Calculations on BaSrZr2O6 (space group Imm2) with DFT-r2SCAN yield a longest O–neighbour distance in the first coordination sphere of 2.111 Å. Calculations on C$_6$H$_{15}$Cl$_3$CuN$_2$O (space group Pna2$_1$, orthorhombic) (at 0.5 GPa) with rVV10 yield a longest O–neighbour distance in the first coordination sphere of 1.001 Å and a dilatation ΔV/V of -2.486 %. Calculations on LaWO$_4$ (space group C2/c, monoclinic) (+1% biaxial strain in the (010) plane) with DFT-r2SCAN yield a longest O–neighbour distance in the first coordination sphere of 2.239 Å and an ε$_{zz}$ (z normal to the (010) plane) of -1.159 %. With HSE06+D3, we obtain for C$_5$H$_5$NO$_3$S (space group P2$_1$/c, monoclinic) (at 1.5 GPa) a longest O–neighbour distance in the first coordination sphere of 1.452 Å and a dilatation ΔV/V of -6.339 %.